compound	case	theory	result
the transition state of the gas-phase ligand exchange IrCl(CO)3 + SiH2I2 → IrI(CO)3 + SiH2ClI	singlet path	ωB97X-D3(BJ)	Ir-Cl distance (breaking bond) 2.61 Å; Ir-Cl Mayer bond order (breaking bond) 0.28; Si-I distance (breaking bond) 2.67 Å; Si-I Mayer bond order (breaking bond) 0.70; Ir-I distance (forming bond) 2.66 Å; Ir-I Mayer bond order (forming bond) 0.56
protonolysis channel of the gas-phase IrCl(CO)3 + (CH3)3CNH2 reaction leading to Ir((CH3)3CNH)(CO)3 + HCl	-	ωB97X-D3(BJ)	Ir-Cl distance (reacting bond in the first reactant) 2.33 Å; Ir-Cl Mayer bond order (reacting bond in the first reactant) 0.75; Hirshfeld charge on the Ir in the first reactant 0.00 e; H-N distance (reacting bond in the second reactant) 1.02 Å; H-N Mayer bond order (reacting bond in the second reactant) 0.99